[r2SCAN] (110)-oriented Al4NiRh5 surface (P4/mmm, No. 123), 4.2 Å film: mean distance to the nearest neighbour = 2.507 Å, distance between the film's outermost nuclei = 2.205 Å, shortest distance between two atoms = 2.485 Å
[HSE06] (100)-oriented Ag2B2SSe3 surface (C2, No. 5), 4.5 Å film: mean distance to the nearest neighbour = 2.078 Å, distance between the film's outermost nuclei = 5.044 Å, shortest distance between two atoms = 1.871 Å
[r2SCAN] Ti4Ir3 (P63/m), (10-10) surface, 12.9 Å film: mean distance to the nearest neighbour = 2.535 Å, distance between the film's outermost nuclei = 12.38 Å, shortest distance between two atoms = 2.449 Å
[r2SCAN] (101)-oriented FeRhTi4 surface (P4/mmm, No. 123), 8.6 Å film: mean distance to the nearest neighbour = 2.488 Å, distance between the film's outermost nuclei = 7.553 Å, shortest distance between two atoms = 2.279 Å
[HSE06] (010)-oriented CaP4 surface (P21/c, No. 14), 7.7 Å film: mean distance to the nearest neighbour = 2.260 Å, distance between the film's outermost nuclei = 6.003 Å, shortest distance between two atoms = 2.001 Å
[HSE06] (100)-oriented As4Cd2SiSn surface (I-4, No. 82), 14.9 Å film: mean distance to the nearest neighbour = 2.478 Å, distance between the film's outermost nuclei = 15.02 Å, shortest distance between two atoms = 2.342 Å
[HSE06] (110)-oriented Li2NaSb surface (Fm-3m, No. 225), 16.7 Å film: mean distance to the nearest neighbour = 2.867 Å, distance between the film's outermost nuclei = 14.69 Å, shortest distance between two atoms = 2.755 Å
[r2SCAN] (010)-oriented Ca2CuNiSn4 surface (Amm2, No. 38), 8.7 Å film: mean distance to the nearest neighbour = 2.690 Å, distance between the film's outermost nuclei = 7.163 Å, shortest distance between two atoms = 2.469 Å
[HSE06] (010)-oriented Al3As3InSb surface (Cm, No. 8), 10.4 Å film: mean distance to the nearest neighbour = 2.492 Å, distance between the film's outermost nuclei = 9.114 Å, shortest distance between two atoms = 2.417 Å
[r2SCAN] (100)-oriented NbSn2 surface (I4/mmm, No. 139), 9.1 Å film: mean distance to the nearest neighbour = 2.922 Å, distance between the film's outermost nuclei = 7.498 Å, shortest distance between two atoms = 2.837 Å
[r2SCAN] (001)-oriented Au2Ca5 surface (C2/c, No. 15), 7.6 Å film: mean distance to the nearest neighbour = 2.934 Å, distance between the film's outermost nuclei = 6.214 Å, shortest distance between two atoms = 2.841 Å
[r2SCAN] Ir2CuZn (P4mm), (110) surface, 5.7 Å film: mean distance to the nearest neighbour = 2.566 Å, distance between the film's outermost nuclei = 4.111 Å, shortest distance between two atoms = 2.493 Å
[PBEsol] AlCaGaZn2, (100)-oriented film, about 10 Å thick ({100} on the underlying tetragonal axes), with Cd for the outermost Al: mean distance to the nearest neighbour = 2.625 Å, height between the outermost atoms = 8.594 Å, distance from a replaced site to the nearest atom of the rest of the film = 2.642 Å
[PBEsol] (10-10)-oriented Co3FePd2 surface (P-3m1, No. 164), 9.1 Å film: mean distance to the nearest neighbour = 2.424 Å, distance between the film's outermost nuclei = 8.372 Å, shortest distance between two atoms = 2.316 Å
[r2SCAN] (101)-oriented Ge3NbTi4 surface (I4/mcm, No. 140), 6.8 Å film: mean distance to the nearest neighbour = 2.616 Å, distance between the film's outermost nuclei = 5.629 Å, shortest distance between two atoms = 2.591 Å
[PBEsol] MnAu3, (100) film, about 8 Å thick, with Cu for the outermost Au: mean distance to the nearest neighbour = 2.549 Å, height between the outermost atoms = 5.594 Å, distance from a replaced site to the nearest atom of the rest of the film = 2.497 Å
[r2SCAN] (110)-oriented RhTa4 surface (I4/m, No. 87), 15.1 Å film: mean distance to the nearest neighbour = 2.751 Å, distance between the film's outermost nuclei = 13.73 Å, shortest distance between two atoms = 2.632 Å
[r2SCAN] IrGe (Pnma), (100) surface, 13.9 Å film: mean distance to the nearest neighbour = 2.455 Å, distance between the film's outermost nuclei = 12.88 Å, shortest distance between two atoms = 2.426 Å
[r2SCAN] (110)-oriented CuLa3 surface (P4/mmm, No. 123), 7.7 Å film: mean distance to the nearest neighbour = 3.151 Å, distance between the film's outermost nuclei = 5.158 Å, shortest distance between two atoms = 2.985 Å
[r2SCAN] (101)-oriented Ga4ScTa2 surface (I4/mmm, No. 139), 8.4 Å film: mean distance to the nearest neighbour = 2.689 Å, distance between the film's outermost nuclei = 6.758 Å, shortest distance between two atoms = 2.635 Å
[PBEsol] (110)-oriented CoHfInNi surface (F-43m, No. 216), 8.7 Å film: mean distance to the nearest neighbour = 2.557 Å, distance between the film's outermost nuclei = 6.975 Å, shortest distance between two atoms = 2.485 Å
[r2SCAN] (110)-oriented Ca2Pd3 surface (Cmce, No. 64), 9.4 Å film: mean distance to the nearest neighbour = 2.730 Å, distance between the film's outermost nuclei = 8.034 Å, shortest distance between two atoms = 2.599 Å
[r2SCAN] (110)-oriented Co3Fe5NiPt surface (P4mm, No. 99), 3.8 Å film: mean distance to the nearest neighbour = 2.395 Å, distance between the film's outermost nuclei = 2.139 Å, shortest distance between two atoms = 2.332 Å
[r2SCAN] (101)-oriented AuCu4 surface (I4/mmm, No. 139), 10.7 Å film: mean distance to the nearest neighbour = 2.496 Å, distance between the film's outermost nuclei = 9.686 Å, shortest distance between two atoms = 2.402 Å